{"compound": "bare monoclinic HfO2(001)", "system": "surface Hf atom (bonded to 6 O and H; 1.2 Å below the adsorbate-free surface's top heavy atom) beside reacted B2H6 (split into BH2 (on Hf and O) and BH4 (on Hf)), coverage 0.95 per nm²", "method": "HSE06 ΔSCF on r²SCAN+rVV10 geometries", "remark": "its lab check passed, but had no case like this; the surface is metastable, as it has a lower form; its calibration, in a metal, may not carry over; other products may be lower; less sure for a transition metal in a compound", "EB(Hf 4f7/2) (adsorbate-free surface E_vac = 0, calibrated to one experimental line) [eV]": 22.34}
{"compound": "thermal ALD of Cu on Cu(111) from Cu(hfac)(cod), then H2O2", "system": "doses: 10 Pa for 2 s then 100 Pa for 10 s, with 5 s purges, cod: 1,5-cyclooctadiene, hfac: hexafluoroacetylacetonate", "method": "a mean-field microkinetic model on RPBE//rev-vdW-DF2 (worse than guessing on published processes)", "remark": "this model missed its lab check; the precursor already loosens a ligand as it lands; the model has no sink for the precursor's carbon, so any that stays limits growth; saturation is unsure, as dense layers rebuild the surface; no growth of Cu; that may be false, as this functional puts deposition too far uphill", "net growth per cycle (GPC) of Cu at 100 °C [atoms/nm²]": 0.00, "net growth per cycle (GPC) of Cu at 400 °C [atoms/nm²]": 0.00}
{"compound": "bare Ir(111)", "system": "band of the rock of CH2 bonded to C and Zn (mixed with the rock of CH3 bonded to C; one mode per cell) at the reacting site before the step ZnEt* → Zn* + Et* (earlier: ZnEt2 dissociates at its bond to Et), 1.0 nm² cell", "method": "DFT-PBEsol", "remark": "such values missed their lab check in r2SCAN+rVV10", "harmonic normal-mode frequency [cm-1]": 596}
{"compound": "Si(100)-(2×1) with every dimer capped by one OH and one H, the OH groups aligned on one side of the row", "system": "Cl atom (bonded to Si; one of 2 alike) of intact adsorbed SiCl2, θ = 0.85 nm⁻²", "method": "r²SCAN ΔSCF on r²SCAN+rVV10 geometries", "remark": "its lab check passed, but had no case like this; the surface is metastable, as it has a lower form; at best metastable, as a reacted form is lower", "EB(Cl 2p3/2) (adsorbate-free surface E_vac = 0, calibrated to one experimental line) [eV]": 203.26}
{"compound": "magnesium-doped Hf0.5Zr0.5O2 in the polar Pca2_1 phase, Mg on 6.25% of cation sites with compensating V_O on 3.12% of O sites", "system": "ε = 0% (biaxial), (001) film, Hf15Zr15Mg2O62 SQS supercell, uniform P reversal, oxygen moving across the cation planes via a Pbcm structure", "method": "DFT (LDA)", "remark": "not checked against measurements", "switching barrier Eb [meV per formula unit]": 159.6, "ΔE between final and initial polarization states, E_final − E_initial, with dopants kept on their original sites [meV per formula unit]": 18.8, "spontaneous polarization Ps (half the switched charge along c) [μC cm⁻²]": 69.5}
{"compound": "(111) CaF2", "system": "reaction Ca(TMEDA)* + 2 F* → Ca vacancy + CaF2(TMEDA)(g) (TMEDA = tetramethylethylenediamine) at a top Ca atom (originally bonded to 7 F), surface unit cell of 1.52 nm²", "method": "r²SCAN+rVV10", "remark": "not checked against measurements", "energy to desorb the etch product [eV]": 5.82}
{"compound": "amorphous Si3N4 surface with 4.3 F/nm² and 4.3 NH/nm²", "system": "etch step (*N)2(*NH)SiF + F2(g) → (*N)2SiF2···*NHF (F2 adding across the Si-N back bond (to *NH)), reacting Si with initial Si–F 1.59 Å and Si–N 1.69, 1.80 and 1.84 Å, 1.16 nm² supercell", "method": "rev-vdW-DF2//r²SCAN+rVV10", "remark": "not checked against measurements; its edge-sharing tetrahedra may be unusually reactive; one patch of a glass that a learned potential made; one site of one small amorphous model; other bonds change too; the surface is metastable, as it has a lower form", "product energy minus the sum of the isolated reactant energies [eV]": -4.85}
{"compound": "bare β-Ga2O3(010)", "system": "F atom (bonded to 2 Ga of the surface; one of 3 alike) of reacted NF3 (split into NO (with O from the slab, with no bond to the surface) and 3 × F (on Ga)), coverage 0.73 per nm²", "method": "PBEsol ΔSCF on r²SCAN+rVV10 geometries", "remark": "its lab check passed, but had no case like this; the surface is metastable, as it has a lower form; other products may be lower", "EB(F 1s) (adsorbate-free surface E_vac = 0, calibrated to one experimental line) [eV]": 691.04}
{"compound": "TS1 (aqueous Si–N cleavage by OH⁻, SiF3-N(CH3)2 cluster model of SiCN)", "system": "3 further explicit waters, etchant at 1 mol/L, associative path; at this point: Si-O forms and H transfer", "method": "ωB97M-V/SMD//B3LYP-D4", "bond order (Wiberg) of the Si–N linkage to the departing fragment": 0.83, "q_IAO(central Si) [e]": 2.02, "IAO partial charge of the leaving nitrogen atom [e]": -0.72, "WBI of the forming Si–O bond": 0.13}
{"compound": "interstitial O in amorphous In-Ga-Zn oxide (In:Ga:Zn = 2:3:1)", "system": "mean over sites", "method": "hybrid DFT (HSE06)", "remark": "a learned potential made the glass; not checked against measurements; it may sooner change its charge at most sites; a lower hop is often missed", "lowest single-hop barrier (charge 0, the O-O bond passes to another pair of O) [eV]": 1.42}
{"compound": "Ni atom dissolved interstitially in amorphous Si4O5N2", "system": "charge state -1, EF at midgap, averaged over the lowest-energy site of each cell", "method": "DFT (r2SCAN)", "remark": "not checked against measurements; a learned potential made the glass", "solution energy with bulk nickel as the reference state [eV]": 1.58, "solution energy referenced to the isolated Ni atom [eV]": -3.01}
{"compound": "CuAu-I ordered In0.5Ga0.5As", "space_group": "P-4m2", "system": "beryllium dopant on a gallium site adjacent to hydrogen in an interstitial position (Be_Ga–H_i), ordered alloy, ground-state structure in each charge state", "method": "hybrid DFT (HSE06)", "remark": "not checked against measurements", "hydrostatic strain-induced shift in formation energy for charge state q = 0 at ΔV/V = -1.5% [meV]": -4, "hydrostatic strain-induced shift in formation energy for charge state q = 0 at ΔV/V = +1.5% [meV]": 2, "strain-induced shift in formation energy under -2% in-plane biaxial strain on (001), charge state q = 0 [meV]": 11, "strain-induced shift in formation energy under +2% in-plane biaxial strain on (001), charge state q = 0 [meV]": -30, "ΔE_form (-1% strain, uniaxial stress ∥ [100] of tetragonal cell, q = 0, most stable orientation) [meV]": -18, "ΔE_form (+1% strain, uniaxial stress ∥ [100] of tetragonal cell, q = 0, most stable orientation) [meV]": -31}
{"compound": "clean bixbyite-type Y2O3(111)", "system": "etch step *Y + *OH + HCl(g) → *Y-Cl + H2O(g) (HCl turning OH into H2O; once the site has reacted with 1 HCl), 1.94 nm² supercell", "method": "r²SCAN+rVV10", "remark": "charges from the smooth valence density", "QTAIM charge of the reacting O atom in the transition state [e]": -1.38, "QTAIM charge of the reacting Cl atom in the transition state [e]": -0.55, "QTAIM charge of the reacting H atom in the transition state [e]": 0.44}
{"compound": "NbB2", "space_group": "P6/mmm", "system": "gallium in an interstitial position (Ga_i)", "method": "RPBE on r²SCAN geometries", "remark": "not checked against measurements; it pushes an atom of B off its site", "E_sol(Ga) vs. bulk Ga [eV]": 8.17}
{"compound": "amorphous In-Ga-Zn oxide (In:Ga:Zn = 4:1:1)", "system": "O atom (of a hydroxyl; neighbours Ga at 1.91 Å (which has 4 O), In at 2.28 Å (5 O), In at 2.61 Å (6 O); H at 0.970 Å; 0.97 Å from the defect) at interstitial H (charge -1; as a hydroxyl; nearest metals Ga at 2.4 Å, In at 2.7 Å, In at 2.7 Å, In at 2.9 Å and In at 3.1 Å)", "method": "LAK ΔSCF on r²SCAN geometries", "remark": "a learned potential made the glass; metals trap two of the electrons, and in HSE06 such forms are almost never as stable as charge +1; includes a lasting rearrangement of the glass; without the cell's charged background, about 0.2 eV higher per unit of positive charge", "ΔBE(O 1s) relative to the O mean in the defect-free film [eV]": 2.91}
{"compound": "Ag/Os(0001) (single adatom)", "method": "DFT-PBEsol", "remark": "the same calculation in r2SCAN+rVV10 missed its lab check on metal adatoms", "Ead, free-atom reference (negative for exothermic adsorption) [eV]": -3.064}
{"compound": "SiO2(101) (α-cristobalite, 4.9 single silanols/nm²)", "system": "reaction Mg-O-H* + ZnEt2 → Mg-O-ZnEt* + C2H6 (next cycle's ligand exchange; following O-H* + MgCp2 → O-Mg(C5H5)* + CpH and then O-Mg(C5H5)* + H2O → O-Mg(OH)* + CpH; the grafted Mg is bonded to two O and one OH of the surface), 1.63 nm² surface cell", "method": "HSE06-D3(BJ)//r²SCAN+rVV10", "remark": "not checked against measurements; includes a rearrangement of the surface; other bonds change too; the starting surface has a lower form", "initial-state adsorption energy ΔE_ads (negative if energetically favourable) [eV]": -1.08}
{"compound": "(001)-oriented polar orthorhombic Hf0.5Zr0.5O2 film (space group Pca2_1) between two short-circuited RuAl(110) electrodes", "system": "8 cation planes thick, ordered alloy, CsCl-type RuAl strained to fit the film, abrupt single-domain model, polarization counted from cubic fluorite, with 1 O added for each outermost cation at its top interface", "method": "PBEsol on r²SCAN+rVV10 geometries", "remark": "not checked against measurements; an electrode reconstructed", "ferroelectric modulation of the two-interface mean electron barrier (P↑ minus P↓) [eV]": -0.11, "ΔE (Pup state minus P_down state) [J/m²]": -0.34}
{"compound": "alpha-Al2O3", "space_group": "R-3c", "system": "Pt on Al's site, charge +2, spin 1/2, about C1 symmetry, nucleus: O with 4 Al at 1.84 to 2.05 Å, 3.46 Å from the atom with the most spin", "method": "r²SCAN on HSE06 geometries", "remark": "in a test radical the isotropic part was over 25% off the all-electron value", "isotropic hyperfine parameter a for ¹⁷O [MHz]": -5.59, "¹⁷O anisotropic HFCC A_aniso (A∥ = A_iso + 2A_aniso) [MHz]": -6.25}
{"compound": "ScAl", "space_group": "Pm-3m", "system": "free-standing [111] nanowire (d = 0.77 nm), 14 atoms per unit cell, composition Al7Sc7, T = 300 K, transport along the wire axis", "method": "DFT (r2SCAN)", "remark": "not checked against measurements; partly reconstructed from the ideal cut; magnetic here, unlike the bulk, perhaps spuriously; very sensitive to the Fermi level", "conductance in the ballistic limit (Fermi energy shifted by -0.2 eV) [G₀]": 2.57, "conductance in the ballistic limit (Fermi energy shifted by -0.1 eV) [G₀]": 2.05, "conductance in the ballistic limit (Fermi energy shifted by +0.1 eV) [G₀]": 1.47, "conductance in the ballistic limit (Fermi energy shifted by +0.2 eV) [G₀]": 1.53}
{"compound": "one F atom on free-standing monolayer 1H-WSe2 with two Se vacancies, one in each face and as close as they can be", "method": "RPBE-D3(0) on r²SCAN+rVV10 geometries", "remark": "r2SCAN+rVV10 missed the one such barrier measured; bonds of the sheet break open; only between two bound sites, not for getting free; leaving the opening costs more; partly strain, at r2SCAN+rVV10's lattice constant", "ΔE‡ for passage through the sheet (from the landing site) [eV]": 2.19}
{"compound": "ordered Ga0.25Al0.75P", "space_group": "P-43m", "system": "iridium dopant on an aluminum site (Ir_Al), atomically ordered alloy", "method": "DFT (r2SCAN)", "remark": "this charge state isn't settled", "nearest-neighbour distance dNN of Ir (neighbour: P), charge 0 [Å]": 2.30, "off-center distance of the Ir dopant, charge state 0 [Å]": 0.14, "nearest-neighbour distance dNN of Ir (neighbour: P), charge -1 [Å]": 2.33, "off-center distance of the Ir dopant, charge state -1 [Å]": 0.01, "nearest-neighbour distance dNN of Ir (neighbour: P), charge -2 [Å]": 2.31, "off-center distance of the Ir dopant, charge state -2 [Å]": 0.14}
{"compound": "TiN", "space_group": "Fm-3m", "system": "open step along [11-2] on the N-ended (111) surface, unreconstructed, one layer high, from the vicinal (243) surface with terraces 8.9 Å wide, second lowest-energy edge termination in PBEsol at midway chemical potentials, whose least coordinated atom is N with 2 neighbours, stoichiometric", "method": "RPBE on rescaled PBEsol geometries", "remark": "the same calculation in r2SCAN+rVV10 missed its lab check; a single point with large forces left, so relaxing it would change the energy; may include a rearrangement that the flat terrace's cell can't make; the unreconstructed terrace may be unstable against steps", "step energy per repeat unit along the edge [meV]": 781, "ledge energy per unit length [meV/Å]": 149.0}
{"compound": "Mo((CH3)3CN)2(N(CH3)2)2 adsorbed on Mo(110) precovered with 2.3 (CH3)3CN per nm²", "system": "1.75 nm² cell", "method": "RPBE//rev-vdW-DF2", "remark": "a rough estimate, and no saddle; the path's top lies elsewhere", "molecular penetration barrier of the covering layer, gas-phase reference [eV]": 5.86}
{"compound": "IrO2", "space_group": "P42/mnm", "system": "N trapped at a vacancy of Ir", "method": "DFT (r2SCAN)", "remark": "not checked against measurements", "common logarithm of the vacancy content per matrix atom that puts half of the N in N–vacancy complexes at 100 °C": -37.4, "common logarithm of the vacancy content per matrix atom that puts half of the N in N–vacancy complexes at 400 °C": -20.8, "common logarithm of the vacancy content per matrix atom that puts half of the N in N–vacancy complexes at 800 °C": -13.1}
{"compound": "amorphous ternary oxide containing indium and zinc in a mole ratio of 1 to 2", "system": "12 O atoms (those within 4 Å of the defect) at interstitial H (charge -1; as H on metal; nearest metals Zn at 1.7 Å, In at 2.0 Å, Zn at 2.7 Å, In at 2.8 Å and Zn at 2.9 Å)", "method": "DFT (r2SCAN)", "remark": "not checked against measurements; a learned potential made the glass; usually not the lowest form at this charge; includes a lasting rearrangement of the glass; without the cell's charged background, about 0.2 eV higher per unit of positive charge", "average initial-state O 1s BE shift vs. the same atoms in the defect-free cell [eV]": 0.03}
{"compound": "ordered In0.25Al0.75As", "space_group": "P-43m", "system": "germanium dopant on an arsenic site (Ge_As), atomically ordered alloy", "method": "DFT (r2SCAN)", "Bader charge of the Ge atom in charge state 0 [e]": -1.69, "Bader charge of the Ge atom in charge state -1 [e]": -1.88}
{"compound": "4H-SiC", "system": "oxygen dopant on a carbon site adjacent to a titanium dopant on a silicon site (O_C–Ti_Si), 4H polytype, charge -1, Cs symmetry, local vibrational mode: the only one, in a phonon gap", "method": "DFT (r2SCAN)", "fraction of the mode's kinetic energy on a nearby C atom": 0.25, "KE(defect O)/KE(mode)": 0.20, "squared amplitude of the normalised mass-weighted eigenvector on a Si atom 1.69 Å from the defect O, larger of 2 such values": 0.08, "squared amplitude of the normalised mass-weighted eigenvector on a Si atom 1.69 Å from the defect O, smaller of 2 such values": 0.07}
{"compound": "gas-phase ligand exchange between SnHCl3 and BH3 to form SnH2Cl2 and BH2Cl", "method": "PW6B95-D3(BJ)//ωB97X-D3(BJ)", "remark": "not checked against measurements", "ΔH_rxn at 298 K [kJ mol⁻¹]": -22.8}
{"compound": "GaAlAs2:Mg (P-4m2, [Mg] = 6.8×10²⁰ cm⁻³, 6.25% of Ga sites)", "system": "ordered alloy, periodically repeated neutral dopants, lattice constants fixed at the undoped r2SCAN values, no SOC", "method": "LAK on r²SCAN geometries", "remark": "not checked against measurements", "band velocity at the Fermi surface normalized to the undoped band's (corrected for the dopant array's band folding)": 0.95, "Bloch spectral weight of the unfolded band at the Fermi level EF [%]": 94, "Mg contribution to the band at the Fermi level [%]": 0.7, "host band weight on the substitution site before doping (at the Fermi surface) [%]": 0.9}
{"compound": "gaseous MoSF4", "system": "name: tetrafluorosulfidomolybdenum", "method": "binary-encounter-Bethe (BEB) theory on G0W0 levels//ωB97X-D3(BJ)", "remark": "not checked against measurements", "peak electron-impact TICS [Å²]": 11.9, "electron energy E_max at peak ionization cross section [eV]": 100}
{"compound": "LiRh3", "space_group": "Imm2", "system": "(100) top surface, current along [001], single crystal with fully diffuse surfaces", "method": "r²SCAN + a Boltzmann size-effect model", "remark": "not checked against measurements; its bulk resistivity comes from a calculation that missed its lab check", "resistivity of a 5 nm wide square wire at 295 K [μΩ cm]": 24.4, "resistivity of a 10 nm wide square wire at 295 K [μΩ cm]": 18.0, "resistivity of a 20 nm wide square wire at 295 K [μΩ cm]": 14.9}